Calculated properties

With DFT-r2SCAN, we obtain for BaNdV2O6(110) [#123] a specific surface energy of 1.32 J/m2. Calculations on LaYIrO5 [#8] with DFT-r2SCAN yield a V/N of 13.6 Å3/atom.